r2SCAN on HSE06 geometries predicts that Be on In's site in bixbyite In2O3 in Ia-3 (charge +1, spin 1, on the In site with 6 O at a mean 2.19 Å, about C1 symmetry, nucleus: In with 6 O at 2.14 to 2.32 Å, 2.14 Å from the atom with the most spin) (remark: a lower, rearranged state exists; the isotropic part lacks core polarization) has a ¹¹⁵In isotropic hyperfine constant of -64.3 MHz and an axial component of the ¹¹⁵In hyperfine tensor, (A∥ − a_iso)/2 of -1.46 MHz.